formula; symmetry; system; method; remark; result
TaWN2; Cmc21; (110) surface, 12.2 Å film; r2SCAN+D3(BJ); -; work function 3.87 eV
Au₂Ta₃; I4/mmm; (001) surface, 22.8 Å film; PET-MAD-S 1.6 (machine-learned potential); -; surface energy 1.55 J/m2
Ru3Pt2; I4/mmm; neutral Ru-on-Pt antisite, 25-atom cell; DFT (PBEsol); -; density of states within about 0.4 eV of the Fermi level 1.027 states/eV per atom
Ga₃InP₂As₂; Cm; -; hybrid DFT (HSE06); -; "mean distance from In to its 4 nearest neighbours 2.549 Å; mean distance from Ga to its 4 nearest neighbours 2.429 Å"
Ti4RuFe3; P4/mmm; (110) surface, 8.4 Å film; hybrid DFT (HSE06); doubtful: it includes the strain energy of another functional's geometry; surface energy 3.24 J/m2
Al₆Cu₂CoIr; P3m1; -; r2SCAN+rVV10; -; formation energy -0.49 eV/atom
InPtCuCe₂; Pmc2₁; -; DFT (r2SCAN); -; mean distance from Cu to its 9 nearest neighbours 2.959 Å
triclinic W₂La₂O₉; -; Cd_{La} center (site 2 of 2), 1 in 4; v2-sregTM; -; "net spin moment of the cell 1.004 μB; largest spin moment on one atom 0.402 μB"
Al₈C₂S₇O; Cm; -; DFT (PBEsol); doubtful: the cell and its end members may not have kept one structure; energy of mixing from Al4CO4 and Al4CS4 in the Cmc21 structure 68.95 meV/atom
Al₃Sc₂La; P4/mmm; (110) surface, 12.2 Å film; DFT (PBEsol); -; theoretical band gap 0.00 eV
InScYN₃; C2; Sc_{Y}⁰ center (site 2 of 2), 48-atom cell, from the pure elements; DFT (PBEsol); -; formation energy -0.32 eV
SnZrHf; P4/nmm; Ga_{Sn} center, 1 in 8; DFT (r2SCAN); -; "lattice constant a 4.135 Å; lattice constant c 7.869 Å; mean distance from the doped site to its 9 nearest neighbours 2.907 Å; change in volume per atom -1.145 %"